crystal & case & theory & remark & result \\
\hline
gas-phase reaction GeH2(SMe2) → GeH2 + Me2S & - & a collision-limit estimate on ωB97M-V//PBE0-D3(BJ) & not checked against measurements & log10 of an upper bound on the high-pressure rate constant in s⁻¹ (200 °C) 6.8; log10 of an upper bound on the high-pressure rate constant in s⁻¹ (300 °C) 8.6; log10 of an upper bound on the high-pressure rate constant in s⁻¹ (400 °C) 9.8 \\
gas-phase reaction GaBr3(NH2Me) → GaBr3 + MeNH2 & - & a collision-limit estimate on PBE0-D3(BJ) & not checked against measurements & log10 of an upper bound on the high-pressure rate constant in s⁻¹ (200 °C) 2.9; log10 of an upper bound on the high-pressure rate constant in s⁻¹ (300 °C) 5.5; log10 of an upper bound on the high-pressure rate constant in s⁻¹ (400 °C) 7.4 \\
the gas-phase reaction [Cd(OH)2]2 → 2 Cd(OH)2 & - & a collision-limit estimate on ωB97M-V//PBE0-D3(BJ) & not checked against measurements; a structure keeps a stray imaginary mode & log10 of an upper bound on the high-pressure rate constant in s⁻¹ (200 °C) 1.3; log10 of an upper bound on the high-pressure rate constant in s⁻¹ (300 °C) 4.2; log10 of an upper bound on the high-pressure rate constant in s⁻¹ (400 °C) 6.2 \\
gas-phase reaction MoOCl3 → MoOCl2 + Cl & - & a collision-limit estimate on CCSD(T)//PBE0-D3(BJ) & not checked against measurements & log10 of an upper bound on the high-pressure rate constant in s⁻¹ (200 °C) -17.9; log10 of an upper bound on the high-pressure rate constant in s⁻¹ (300 °C) -11.9; log10 of an upper bound on the high-pressure rate constant in s⁻¹ (400 °C) -7.7 \\
the gas-phase reaction [Ag(NEtMe)]2 → 2 Ag(NEtMe) & - & a collision-limit estimate on ωB97M-V//PBE0-D3(BJ) & not checked against measurements & log10 of an upper bound on the high-pressure rate constant in s⁻¹ (200 °C) -3.1; log10 of an upper bound on the high-pressure rate constant in s⁻¹ (300 °C) 1.0; log10 of an upper bound on the high-pressure rate constant in s⁻¹ (400 °C) 3.9 \\
gas-phase reaction Li(dmamp) → Li + dmamp & dmamp: 1-dimethylamino-2-methyl-2-propoxo & a collision-limit estimate on CCSD(T)//PBE0-D3(BJ) & not checked against measurements; the program warned about an electronic state & log10 of an upper bound on the high-pressure rate constant in s⁻¹ (200 °C) -30.0; log10 of an upper bound on the high-pressure rate constant in s⁻¹ (300 °C) -21.7; log10 of an upper bound on the high-pressure rate constant in s⁻¹ (400 °C) -16.0 \\
the gas-phase reaction ZnH(SiH3) → ZnH + SiH3 & - & a collision-limit estimate on ωB97M-V//PBE0-D3(BJ) & not checked against measurements & log10 of an upper bound on the high-pressure rate constant in s⁻¹ (200 °C) -14.8; log10 of an upper bound on the high-pressure rate constant in s⁻¹ (300 °C) -9.2; log10 of an upper bound on the high-pressure rate constant in s⁻¹ (400 °C) -5.3 \\
gas-phase reaction Cr(CO)5(py) → Cr(CO)5 + pyridine & py: pyridine & a collision-limit estimate on ωB97M(2)//PBE0-D3(BJ) & not checked against measurements & log10 of an upper bound on the high-pressure rate constant in s⁻¹ (200 °C) 1.7; log10 of an upper bound on the high-pressure rate constant in s⁻¹ (300 °C) 4.8; log10 of an upper bound on the high-pressure rate constant in s⁻¹ (400 °C) 6.9 \\
gas-phase reaction Ni(PMe3)2 → Ni(PMe3) + PMe3 & - & a collision-limit estimate on r²SCAN-D4//PBE0-D3(BJ) & not checked against measurements; a ground state's spin is unsure & log10 of an upper bound on the high-pressure rate constant in s⁻¹ (200 °C) -4.1; log10 of an upper bound on the high-pressure rate constant in s⁻¹ (300 °C) -0.1; log10 of an upper bound on the high-pressure rate constant in s⁻¹ (400 °C) 2.7 \\
gas-phase reaction [Ti(SH)4]2 → 2 Ti(SH)4 & - & a collision-limit estimate on ωB97M-V//PBE0-D3(BJ) & not checked against measurements & log10 of an upper bound on the high-pressure rate constant in s⁻¹ (200 °C) 12.0 \\
gas-phase reaction ScPhCl2 → ScCl2 + Ph & - & a collision-limit estimate on PBE0-D3(BJ) & not checked against measurements & log10 of an upper bound on the high-pressure rate constant in s⁻¹ (200 °C) -17.4; log10 of an upper bound on the high-pressure rate constant in s⁻¹ (300 °C) -11.2; log10 of an upper bound on the high-pressure rate constant in s⁻¹ (400 °C) -6.8 \\
gas-phase reaction BH(NMe2)2 → BH(NMe2) + NMe2 & - & a collision-limit estimate on PBE0-D3(BJ) & not checked against measurements & log10 of an upper bound on the high-pressure rate constant in s⁻¹ (200 °C) -30.0; log10 of an upper bound on the high-pressure rate constant in s⁻¹ (300 °C) -21.3; log10 of an upper bound on the high-pressure rate constant in s⁻¹ (400 °C) -15.1 \\
gas-phase reaction Ru(CO)4(NH3) → Ru(CO)3(NH3) + CO & - & a collision-limit estimate on PBE0-D3(BJ) & not checked against measurements & log10 of an upper bound on the high-pressure rate constant in s⁻¹ (200 °C) 4.7; log10 of an upper bound on the high-pressure rate constant in s⁻¹ (300 °C) 7.1; log10 of an upper bound on the high-pressure rate constant in s⁻¹ (400 °C) 8.7 \\
gas-phase reaction ZnMe(SH) → ZnMe + SH & - & a collision-limit estimate on r²SCAN-D4//PBE0-D3(BJ) & not checked against measurements & log10 of an upper bound on the high-pressure rate constant in s⁻¹ (200 °C) -22.8; log10 of an upper bound on the high-pressure rate constant in s⁻¹ (300 °C) -15.9; log10 of an upper bound on the high-pressure rate constant in s⁻¹ (400 °C) -11.1 \\
gas-phase reaction [In(OtBu)3]2 → 2 In(OtBu)3 & - & a collision-limit estimate on r²SCAN-D4//PBE0-D3(BJ) & not checked against measurements & log10 of an upper bound on the high-pressure rate constant in s⁻¹ (200 °C) -4.0; log10 of an upper bound on the high-pressure rate constant in s⁻¹ (300 °C) 0.3; log10 of an upper bound on the high-pressure rate constant in s⁻¹ (400 °C) 3.4 \\
gas-phase reaction Ti(NMe2)3(OSiMe3) → Ti(NMe2)3 + OSiMe3 & - & a collision-limit estimate on r²SCAN-D4//PBE0-D3(BJ) & not checked against measurements & log10 of an upper bound on the high-pressure rate constant in s⁻¹ (200 °C) -37.4; log10 of an upper bound on the high-pressure rate constant in s⁻¹ (300 °C) -27.4; log10 of an upper bound on the high-pressure rate constant in s⁻¹ (400 °C) -20.4 \\
gas-phase reaction FeCpMe(CO)2 → FeCp(CO)2 + Me & - & a collision-limit estimate on PBE0-D3(BJ) & not checked against measurements & log10 of an upper bound on the high-pressure rate constant in s⁻¹ (200 °C) 0.4; log10 of an upper bound on the high-pressure rate constant in s⁻¹ (300 °C) 3.6; log10 of an upper bound on the high-pressure rate constant in s⁻¹ (400 °C) 5.9 \\
the gas-phase reaction B(iPr)3 → B(iPr)2 + iPr & - & a collision-limit estimate on ωB97M-V//PBE0-D3(BJ) & not checked against measurements & log10 of an upper bound on the high-pressure rate constant in s⁻¹ (200 °C) -23.7; log10 of an upper bound on the high-pressure rate constant in s⁻¹ (300 °C) -15.8; log10 of an upper bound on the high-pressure rate constant in s⁻¹ (400 °C) -10.3 \\
gas-phase reaction BH2(CF3) → BH2 + CF3 & - & a collision-limit estimate on CCSD(T)//PBE0-D3(BJ) & not checked against measurements & log10 of an upper bound on the high-pressure rate constant in s⁻¹ (200 °C) -29.2; log10 of an upper bound on the high-pressure rate constant in s⁻¹ (300 °C) -21.0; log10 of an upper bound on the high-pressure rate constant in s⁻¹ (400 °C) -15.2 \\
gas-phase reaction V(OH)4 → V(OH)3 + OH & - & a collision-limit estimate on CCSD(T)//PBE0-D3(BJ) & not checked against measurements; a large T1 diagnostic & log10 of an upper bound on the high-pressure rate constant in s⁻¹ (200 °C) -23.7; log10 of an upper bound on the high-pressure rate constant in s⁻¹ (300 °C) -16.2; log10 of an upper bound on the high-pressure rate constant in s⁻¹ (400 °C) -11.0 \\
the gas-phase reaction SiH3Br → SiH3 + Br & - & a collision-limit estimate on ωB97M(2)//PBE0-D3(BJ) & not checked against measurements & log10 of an upper bound on the high-pressure rate constant in s⁻¹ (200 °C) -26.0; log10 of an upper bound on the high-pressure rate constant in s⁻¹ (300 °C) -18.5; log10 of an upper bound on the high-pressure rate constant in s⁻¹ (400 °C) -13.3 \\
gas-phase reaction Ta(NtBu)F3 → Ta(NtBu)F2 + F & - & a collision-limit estimate on r²SCAN-D4//PBE0-D3(BJ) & not checked against measurements & log10 of an upper bound on the high-pressure rate constant in s⁻¹ (200 °C) -50.6; log10 of an upper bound on the high-pressure rate constant in s⁻¹ (300 °C) -38.6; log10 of an upper bound on the high-pressure rate constant in s⁻¹ (400 °C) -30.1 \\
gas-phase reaction AlBr3(NH3) → AlBr3 + NH3 & - & a collision-limit estimate on CCSD(T)//PBE0-D3(BJ) & not checked against measurements & log10 of an upper bound on the high-pressure rate constant in s⁻¹ (200 °C) 0.7; log10 of an upper bound on the high-pressure rate constant in s⁻¹ (300 °C) 3.6; log10 of an upper bound on the high-pressure rate constant in s⁻¹ (400 °C) 5.6 \\
gas-phase reaction Li(OH) → Li + OH & - & a collision-limit estimate on r²SCAN-D4//PBE0-D3(BJ) & not checked against measurements & log10 of an upper bound on the high-pressure rate constant in s⁻¹ (200 °C) -29.2; log10 of an upper bound on the high-pressure rate constant in s⁻¹ (300 °C) -21.3; log10 of an upper bound on the high-pressure rate constant in s⁻¹ (400 °C) -15.8 \\